Computed values

When a neutral niobium vacancy in ZrNbN2 (P-6m2) (36-atom cell) is calculated with GGA-PBEsol, the mean outward relaxation of the nearest neighbours around the defect is 0.114 Å and the largest host-atom relaxation distance is 0.132 Å.